Calculated properties

At the r2SCAN+rVV10 with HSE06 band edges level, monolayer MoTe2 on Hf(10-10) (remark: this method failed a lab check: a barrier's change between two contacts, against spectra) shows a barrier height ΦBn of 0.747 eV and a barrier height ΦBp of 0.629 eV. At the r2SCAN+rVV10 with HSE06 band edges level, Li2Se(111) with a SiTe2(01-11) overlayer, lattice match 2 (remark: this method failed a lab check: a barrier's change between two metals on one substrate) shows a barrier height ΦBn of 3.41 eV and a barrier height ΦBp of 0.265 eV. At the r2SCAN+rVV10 with HSE06 band edges level, monolayer antimonene on TiN(100) (remark: this method failed a lab check: a barrier's change between two contacts, against spectra) shows a barrier height ΦBn of 0.272 eV and a barrier height ΦBp of 1.20 eV. At the r2SCAN+rVV10 with HSE06 band edges level, P-3m1 TiTe2(0001) on F-43m ZnS(110), fit 3 (remark: this method failed a lab check: a barrier's change between two metals on one substrate) shows a barrier height ΦBn of 1.62 eV and a barrier height ΦBp of 1.79 eV. At the r2SCAN+rVV10 with HSE06 band edges level, CaMg2Bi2(0001) with a ThRh3(110) overlayer (remark: this method failed a lab check: a barrier's change between two metals on one substrate) shows a barrier height ΦBn of 0.408 eV. At the r2SCAN+rVV10 with HSE06 band edges level, Fm-3m Pt(111) on Fm-3m Li2Se(111) (remark: this method failed a lab check: a barrier's change between two metals on one substrate) shows a barrier height ΦBn of 1.58 eV and a barrier height ΦBp of 2.10 eV. At the r2SCAN+rVV10 with HSE06 band edges level, Ba2BiSbO6(0001) with a CoSn2(100) overlayer, lattice match 3 (remark: this method failed a lab check: a barrier's change between two metals on one substrate) shows a barrier height ΦBn of 0.882 eV and a barrier height ΦBp of 1.82 eV. At the r2SCAN+rVV10 with HSE06 band edges level, P-6m2 WC(10-10) on P21/c HfO2(11-1) (remark: this method failed a lab check: a barrier's change between two metals on one substrate) shows a barrier height ΦBn of 2.92 eV and a barrier height ΦBp of 2.75 eV. At the r2SCAN+rVV10 with HSE06 band edges level, rhombohedral Ga2O3(0001) with a HfTe2(0001) overlayer (remark: this method failed a lab check: a barrier's change between two metals on one substrate) shows a barrier height ΦBn of 2.23 eV and a barrier height ΦBp of 2.40 eV. At the r2SCAN with HSE06 band edges level, Ge(001) contacted by PdCoO2 (remark: this method failed a lab check: a barrier's change between two nitrides or other such compounds on Si or Ge) shows a barrier height ΦBn of 0.454 eV and a barrier height ΦBp of 0.198 eV. According to r2SCAN+rVV10 with HSE06 band edges, BAs(110) with a Ta2C(10-10) overlayer (remark: this method failed a lab check: a barrier's change between two metals on one substrate) has a barrier height ΦBn of 1.13 eV and a barrier height ΦBp of 0.629 eV. According to r2SCAN with HSE06 band edges, Li on Ge(001) has a barrier height ΦBn of 0.103 eV and a barrier height ΦBp of 0.549 eV. According to r2SCAN+rVV10 with HSE06 band edges, AlGaN2(100) [wurtzite (11-20)] with a CoSi2(110) overlayer (remark: this method failed a lab check: a barrier's change between two metals on one substrate) has a barrier height ΦBn of 1.39 eV and a barrier height ΦBp of 3.00 eV. At the r2SCAN+rVV10 with HSE06 band edges level, monolayer GeSe contacted by Au(111) (remark: this method failed a lab check: a barrier's change between two contacts, against spectra) shows a barrier height ΦBn of 1.17 eV and a barrier height ΦBp of 0.700 eV. At the r2SCAN+rVV10 with HSE06 band edges level, BaTi2O5(10-1) with an Al(110) overlayer (remark: this method failed a lab check: a barrier's change between two metals on one substrate) shows a barrier height ΦBn of 0.243 eV and a barrier height ΦBp of 3.33 eV. According to r2SCAN+rVV10 with HSE06 band edges, cubic ZnS(110) with a TaTe4(110) overlayer (remark: this method failed a lab check: a barrier's change between two metals on one substrate) has a barrier height ΦBn of 1.73 eV and a barrier height ΦBp of 1.67 eV. According to r2SCAN+rVV10 with HSE06 band edges, Fm-3m ErSb(100) on F-43m ZnS(100) (remark: this method failed a lab check: a barrier's change between two metals on one substrate; 4f levels left out) has a barrier height ΦBn of 1.48 eV and a barrier height ΦBp of 1.92 eV. According to r2SCAN+rVV10 with HSE06 band edges, TiO2(101) (I41/amd) with an YGa2(0001) overlayer (remark: this method failed a lab check: a barrier's change between two metals on one substrate) has a barrier height ΦBn of 0.0439 eV and a barrier height ΦBp of 3.55 eV. At the r2SCAN+rVV10 with HSE06 band edges level, I4/mmm In(110) on F-43m ZnS(110), fit 2 (remark: this method failed a lab check: a barrier's change between two metals on one substrate) shows a barrier height ΦBn of 1.57 eV and a barrier height ΦBp of 1.83 eV. Experiment gives In on ZnS a Schottky barrier for electrons of 1.5 eV (300 K, vacuum cleaved, photoresponse). At the r2SCAN+rVV10 with HSE06 band edges level, Fm-3m ScSb(100) on P4mm BaTiO3(100) (remark: this method failed a lab check: a barrier's change between two metals on one substrate) shows a barrier height ΦBn of 0.165 eV and a barrier height ΦBp of 3.12 eV. According to r2SCAN+rVV10 with HSE06 band edges, CaTe(100) with a Nb5Si3(100) overlayer (remark: this method failed a lab check: a barrier's change between two metals on one substrate) has a barrier height ΦBn of 0.432 eV and a barrier height ΦBp of 1.59 eV. According to r2SCAN+rVV10 with HSE06 band edges, AlF3(0001) with a hexagonal Co(0001) overlayer, lattice match 2 (remark: this method failed a lab check: a barrier's change between two metals on one substrate) has a barrier height ΦBn of 3.59 eV and a barrier height ΦBp of 7.16 eV. At the r2SCAN+rVV10 with HSE06 band edges level, Fm-3m Au(110) on I-42d CuAlTe2(110) (remark: this method failed a lab check: a barrier's change between two metals on one substrate) shows a barrier height ΦBn of 1.49 eV and a barrier height ΦBp of 0.624 eV. At the r2SCAN+rVV10 with HSE06 band edges level, ZnAl2O4(110) with a LaPt2(110) overlayer (remark: this method failed a lab check: a barrier's change between two metals on one substrate) shows a barrier height ΦBn of 2.12 eV and a barrier height ΦBp of 3.92 eV. According to r2SCAN with hybrid band edges, amorphous CaTiO3 on 4H-SiC (remark: a learned potential made the glass; this method failed a lab check: barrier for electrons) has an electron barrier height of -0.141 eV. According to r2SCAN+rVV10 with HSE06 band edges, ZrSiO4(110) with an Ag3Sn(001) overlayer (remark: this method failed a lab check: a barrier's change between two metals on one substrate) has a barrier height ΦBn of 1.85 eV and a barrier height ΦBp of 4.64 eV. According to r2SCAN+rVV10 with HSE06 band edges, Co(0001) bonded to baddeleyite-type ZrO2(001) has a barrier height ΦBn of 1.41 eV. According to r2SCAN+rVV10 with HSE06 band edges, Ag2ZnSiS4(010) with a Ti(0001) overlayer (remark: this method failed a lab check: a barrier's change between two metals on one substrate) has a barrier height ΦBn of 0.795 eV and a barrier height ΦBp of 2.19 eV. At the r2SCAN+rVV10 with HSE06 band edges level, Pm-3m PrCd(100) on Pm-3m BaZrO3(100) (remark: this method failed a lab check: a barrier's change between two metals on one substrate; 4f levels left out) shows a barrier height ΦBn of 0.197 eV and a barrier height ΦBp of 4.48 eV. According to r2SCAN+rVV10 with HSE06 band edges, CaTiO3(100) with an Au(111) overlayer (remark: this method failed a lab check: a barrier's change between two metals on one substrate) has a barrier height ΦBn of 0.730 eV and a barrier height ΦBp of 3.20 eV. At the r2SCAN+rVV10 with HSE06 band edges level, Pt(111) bonded to Ca-terminated CaSnO3(010) shows a barrier height ΦBn of 1.28 eV. According to r2SCAN+rVV10 with HSE06 band edges, monolayer antimonene contacted by TiSe2 (remark: this method failed a lab check: a barrier's change between two contacts, against spectra) has a barrier height ΦBn of 1.59 eV and a barrier height ΦBp of -0.120 eV.